Simulation summary

According to r2SCAN, a (1 1 0)-oriented IrPtNi3Al5 surface (P4mm) (film 6.2 angstroms in thickness) (remark: doubtful) has a DOS near E_F (about ±0.2 eV) of 0.403 states/eV per atom.
At the optB88-vdW level, the (001) surface of ZrB12 (Fm-3m) (11.0 Å film) shows a DOS near E_F (about ±0.2 eV) of 0.164 states/eV per atom.
According to r²SCAN-L, a (0 0 1)-oriented SrZn surface (Pnma) (film 15.5 angstroms in thickness) has a DOS near E_F (about ±0.2 eV) of 0.879 states/eV per atom.
At the WC level, a (110) film of CrMnAl2 (about 10 Å thick, with In for the outermost Al) (remark: doubtful) shows a DOS near E_F (about ±0.2 eV) of 0.532 states/eV per atom, a spin polarization ratio near the Fermi energy of 14.68 % and a highest spin moment of any atom of 1.065 μ_B.
At the optPBE-vdW level, Co2PtNi3 (Amm2) shows a DOS near E_F (about ±0.2 eV) of 1.184 states/eV per atom, a spin polarization ratio near the Fermi energy of -73.07 % and a highest spin moment of any atom of 1.766 μ_B.
At the PBEsol level, a (0 0 1)-oriented CoGa2 surface (Cmcm) (film 6.9 angstroms in thickness) shows a DOS near E_F (about ±0.2 eV) of 0.690 states/eV per atom.
According to r²SCAN+rVV10, a (1 1 0)-oriented MgHfNiZn surface (F-43m) (film 6.7 angstroms in thickness) has a DOS near E_F (about ±0.2 eV) of 0.734 states/eV per atom.
At the r2SCAN level, a (10-10)-oriented ScIrGa surface (P-62m) (film 12.1 angstroms in thickness) shows a DOS near E_F (about ±0.2 eV) of 0.658 states/eV per atom.
According to r2SCAN, the (100) surface of Sn2Si3C2Ge3 (I-4m2) (3.7 Å film) (remark: doubtful) has a DOS near E_F (about ±0.2 eV) of 0.302 states/eV per atom.
At the BEEF-vdW level, a (0 1 0)-oriented Ca3Pd2Sn3 surface (C2/m) (film 4.6 angstroms in thickness) (remark: doubtful) shows a DOS near E_F (about ±0.2 eV) of 0.448 states/eV per atom.
At the HSE12 level, a (10-11)-oriented hexagonal ZrO surface (film 5.2 angstroms in thickness) shows a DOS near E_F (about ±0.2 eV) of 0.317 states/eV per atom.
According to PBEsol, a (001) film of CmAs (about 12 Å thick, with Y for the outermost Cm) has a DOS near E_F (about ±0.2 eV) of 0.115 states/eV per atom and a highest spin moment of any atom of 6.651 μ_B.